Calculated properties

compound, space group, theory, remark, ionic Pockels tensor component r41^ion [pm/V], ionic Pockels tensor component r63^ion [pm/V], ionic Pockels tensor component r51^ion [pm/V], ionic Pockels tensor component r13^ion [pm/V]
defect chalcopyrite HgGa2Se4, I-4, r²SCAN and r²SCAN+rVV10, signs depend on the cell's orientation, -2.03, -1.13, 0.07, -0.01